{"compound": "Zr7Sn2N6", "space_group": "P-3m1", "method": "r²SCAN", "ΔEf [eV/atom]": -1.6}
{"compound": "ordered NaBa1.5Ca2.5B3N6", "space_group": "P2/m", "method": "r²SCAN", "ΔEf [eV/atom]": -1.3}
{"compound": "AgAu2Sc6Ga3O15", "space_group": "Cmc21", "method": "r²SCAN", "ΔEf [eV/atom]": -2.7}
{"compound": "Ti2O3", "space_group": "Immm", "method": "r²SCAN", "ΔEf [eV/atom]": -3.2, "measured": "Ti2O3 (R-3c): formation enthalpy -1535.5 kJ/mol (298 K)"}